First-principles data

Crystal; Space group; Functional; Remark; Result
LiPb3; Pm-3m, cubic; PBEsol with the coupling to phonons; -; electronic specific heat coefficient γ 10.33 mJ/(mol K²)
Nb2Zn3Ga3; R-3m, rhombohedral; DFT (PBEsol); -; electrical resistivity of a square nanowire 8 nm wide at room temperature 31.4 μΩ-cm
YNiSi; P-6m2; r2SCAN, from the optical spectrum; -; ħω_p (Drude) 5.21 eV
CsKCl2F2; P4/mmm, tetragonal; DFT (r2SCAN); without LO-TO splitting; highest-frequency Γ mode without LO–TO splitting 433 cm-1
LiBeGe; P4/nmm; DFT (r2SCAN); -; intrinsic resistivity at 300 K 26.5 μΩ-cm
CsAu; Pm-3m; an independent-particle absorption spectrum (r2SCAN+rVV10, shifted to HSE06's gap); -; "IPA optical dielectric constant 6.44; variation of the optical absorption onset with polarisation 0.00 eV; theoretical energy of the absorption threshold above the fundamental gap 0.59 eV"
Ni2BeAlP; P3m1, trigonal; a learned potential, which relaxed it where DFT didn't; -; "MLFF-relaxed volume 11.48 Å³ per atom; formation energy ΔEf predicted by a machine-learned interatomic potential (MLIP) for its own relaxed structure -0.483 eV atom⁻¹; ML-potential energy above competing phases at the potential's own optimised structure 101 meV atom⁻¹"
magnesium chlorite; P21/c, monoclinic; r2SCAN+rVV10; -; "frequency of the lowest Γ-point optical mode 111 cm-1; highest optical phonon frequency for q → 0 including the nonanalytic term 931 cm-1"